DFT results

Task: estimate the r2SCAN molecular dynamics result for the oxygen recoil atom in hafnia (HfO$_{2}$) (monoclinic baddeleyite structure, axes a < b < c, β = 99°, bonded to 3 Hf, 192-atom cell at 0 K, kicked about 3° off the line of one of its bonds, away from that neighbour, 33° from pointing at a bonded neighbour, 112° from the c axis, on a line that passes 1.0 Å from the O atom 2.3 Å ahead, one trajectory after a recoil of 29.7 eV).
Answer: number of hafnium vacancies remaining 0.00, number of oxygen vacancies remaining 1, number of surviving interstitials, off-site atoms and antisites 2, number of same-species replacements 0.00 and final displacement of the primary knock-on atom 4.0 Å